First-principles data

Task: estimate the HSE06 result for Hg2AlBr5 [P21].
Answer: computed direct band gap 3.57 eV and computed band gap with SOC 3.51 eV

Q: What does HSE06 give for orthorhombic perovskite ScVO$_3$?
A: The computed direct band gap is 2.73 eV.